C4MnNO5 [C2/c] by HSE06+D3(BJ) -> calculated smallest direct gap 3.644 eV
CdN4H8Cl2 [C2/m] by HSE -> calculated smallest direct gap 5.999 eV, median optical excitation energy 11.72 eV
monoclinic Au5InF8 [C2/m, #12] by HSE -> calculated smallest direct gap 2.083 eV
MgZnHfO4 [Imma] by evGW@r²SCAN -> calculated smallest direct gap 6.220 eV
Sn6H16O4P2 [P-1] by optB88-vdW -> calculated smallest direct gap 2.763 eV
monoclinic YWN3 [C2/c, #15] by HSE -> calculated smallest direct gap 3.518 eV
monoclinic Mg6Cd2Zn4Te3Se9 [Pm, #6], using the Mg6Cd2Zn4Te3S9 cell parameters by PBE0 -> calculated smallest direct gap 1.913 eV, median optical excitation energy 6.958 eV
SrSnS2 [Amm2] by HSE -> calculated smallest direct gap 1.117 eV